According to hybrid DFT (HSE06), Bi substituting for Zr in BaZrO3 (Imma) (1 in 8) has a calculated gap between the highest occupied and lowest unoccupied levels of 0.000 eV.